Ga₃Nb₁₂Si (space group Pmmm) was studied in r²SCAN, where its average atomic basin volume of niobium from Bader analysis equals 16.8 Å^3, its average atomic basin volume of gallium from Bader analysis equals 17.6 Å^3 and its average atomic basin volume of silicon from Bader analysis equals 18.5 Å^3.